Simulation summary

monoclinic HfO2 (space group P21/c), Er on Hf's site by r2SCAN with HSE06 band edges + a polaron self-interaction correction (remark: a charge may not be stable; such peaks were too low in GaN; this method missed its lab check on levels) => luminescence band maximum for radiative capture of an electron by the defect with charge 0 3.86 eV
rutile stannic oxide, Gd-on-Sn substitution by r2SCAN with HSE06 band edges + a polaron self-interaction correction (remark: such peaks were too low in GaN; this method missed its lab check on levels) => luminescence band maximum for radiative capture of an electron by the defect with charge 0 0.90 eV
CuAu-ordered GaAlAs2 (space group P-4m2), Cr on Ga's site, an ordered alloy by r2SCAN with HSE06 band edges (remark: such peaks were too low in GaN; this method missed its lab check on levels) => emission peak energy for radiative hole capture in charge state -1 0.90 eV